Simulation summary

ωB97M-V/C-PCM//B3LYP-D4 predicts that the aqueous reaction Y(OH)$_2$(H$_2$O)-OSi(OH)$_3$ + HF (Y–O cleavage, Y silicate cluster model) (with 3 more explicit water molecules and 1 mol dm⁻³ etchant, entering group attaches to the metal first, not the most favourable route found) (remark: this method missed its lab check; the metal has fewer neighbors than in many solids, so may react far more easily than its film; the metal may hold too few waters; ωB97M-V's barriers on metals are below measured ones; forms with a further bridge, which can be much lower, were left out) has a Gibbs energy barrier at 25 °C (largest rise from the reactants or any minimum reached first) of 76.5 kJ/mol.